Relaxed structures from a DFT study of the aqueous cleavage of the In-P bond of In(OH)2(H2O)-PH2 (a cluster model of InP) by water; 2 further explicit waters, hydrolysis

They can include metastable forms and fragments. Learned potentials proposed many of the starting structures.

The products' complex (12 H, 1 In, 6 O and 1 P atoms, singlet), relaxed in B3LYP-D4 in a continuum of water:
20
pbc="F F F"
O 0.257 0.675 -3.049
In 0.347 0.117 -1.067
O 0.474 -2.085 -1.782
O -1.433 -0.325 -0.074
P 0.252 1.75 2.908
O -1.484 -2.961 -0.183
O 2.103 -0.02 0.012
O 0.17 2.345 -0.373
H 0.123 1.633 -3.105
H 0.278 -2.175 -2.729
H -1.59 -1.971 -0.044
H -1.442 0.105 0.795
H 1.515 1.492 3.498
H -0.313 0.487 3.215
H -0.243 -2.585 -1.301
H -2.305 -3.254 -0.605
H 2.473 -0.909 -0.094
H -0.297 2.432 4.022
H 0.189 2.361 0.612
H 0.925 2.889 -0.654
